DFT results

TaNb₃As₂P₂ (Cm) | PBEsol | heat of formation: -0.9 eV/atom
W₂MoGe₂Si₄ (Fmm2), +4.5% shear, axes [001] and [100] | BLYP | electronic DOS in a window of about ±0.2 eV centered on the Fermi energy: 0.154 states/eV per atom
VAu (P4/mmm) | optPBE-vdW (remark: not the ground state; doubtful; without LO-TO splitting) | highest-frequency Γ mode without LO–TO splitting: 216 cm⁻¹
Nb₃Hf₃GeSi₂ (P6̄2m), in the unit cell of Zr₃Hf₃GeSi₂ | optB86b-vdW | theoretical E_g: 0.0 eV
C16H11ClO (P1) | r2SCAN+D3(BJ) (remark: doubtful) | CBM effective mass: 5.79 m0
Ba2RuHgN (P4/mmm) | r²SCAN | single-crystal elastic constant C33: 262.1 GPa | single-crystal elastic constant C44: 21.50 GPa | Voigt-Reuss-Hill Poisson ratio ν_VRH: 0.293 | isotropic aggregate V_P: 3.644 km/s | polycrystalline shear wave velocity: 1.972 km/s | Debye temperature from elastic wave velocities: 221.7 K
GdZnSi (P6̄m2) | PBEsol | density: 7.157 g/cm^3 | mean nearest-neighbour distance: 2.606 Å | lattice parameter a: 4.086 Å | unit-cell edge length c: 4.023 Å | mean Gd-site bond distance (CN = 12): 3.100 Å
CaMgAl2O5 (Cm) | r²SCAN (remark: doubtful: it includes the strain energy of another functional's geometry) | heat of formation: -3.2 eV/atom